DFT results

## MnP-type GeNi, (210) face, NM calculation
r²SCAN results
surface energy: 1.44 J/m2

## Gd2Ni2O5 (space group Ima2), (411) surface
r²SCAN+U results
surface energy: 1.12 J/m2

## Fe$_{15}$Pt$_{40}$Sc (space group P1, No. 1), (010) face
r²SCAN results
surface energy: 1.98 J/m2

## AlPt$_4$Si$_3$Y$_2$ (space group P$\bar{4}$m2, No. 115), (100) face
r²SCAN results
surface energy: 1.51 J/m2

## K$_2$O$_3$Ti (space group Cmcm, No. 63), (101) face
r²SCAN+rVV10 results
surface energy: 0.69 J/m2

## Ba$_4$O$_{16}$RuSn$_{11}$ (space group P1, No. 1), (010) face
r²SCAN results
surface energy: 0.35 J/m2

## FeLi$_3$O$_3$ (space group Pnma, No. 62), (111) face
r²SCAN+U results
surface energy: 1.07 J/m2

## BePtRhZn (space group F$\bar{4}$3m, No. 216), (210) face
r²SCAN results
surface energy: 2.14 J/m2